Simulation summary

Calculations on Cd5Se4Te (I-4m2) with PET-OMat-S+D3(BJ) (machine-learned potential) yield an enthalpy of formation of -0.51 eV per atom.

With r2SCAN meta-GGA, we obtain for HfGe2SiO8 (C2/m) an enthalpy of formation of -2.48 eV per atom.

Calculations on AuPdCoFe3 (Amm2) with PET-OMat-S (machine-learned potential) yield an enthalpy of formation of 0.03 eV per atom.

With r2SCAN meta-GGA, we obtain for AuY2O4 (I4/mmm) (remark: doubtful: it includes the strain energy of another functional's geometry) an enthalpy of formation of -2.60 eV per atom.

Calculations on Hg4SSe3 (Pm) with DFT (PBE) (remark: doubtful: it includes the strain energy of another functional's geometry) yield an enthalpy of formation of -0.21 eV per atom.

Calculations on Sr3EuSi8 (R32) with SevenNet-0 (machine-learned potential) yield an enthalpy of formation of -0.39 eV per atom.

Calculations on ZrHfN2 (P-3m1) with DFT (PBEsol) yield an enthalpy of formation of -1.96 eV per atom.

Calculations on silver(I) phosphide (P6_3/mmc) with DFT (PBEsol) yield an enthalpy of formation of 0.14 eV per atom.

Calculations on Hg2STe (P4/mmm) with SevenNet-l3i5 (machine-learned potential) yield an enthalpy of formation of 0.05 eV per atom.

With PBE+D3, we obtain for Sb2AlAs3 (P3m1) (remark: doubtful: it relaxed to a cell whose proportions differ from the given one's by over 8%) an enthalpy of formation of 0.02 eV per atom.

With PBE+D3(BJ), we obtain for Ga2B2N3P (P3m1) an enthalpy of formation of -0.13 eV per atom.

With DFT (PBEsol), we obtain for MgHg3ZnTe5 (Cm) an enthalpy of formation of -0.30 eV per atom.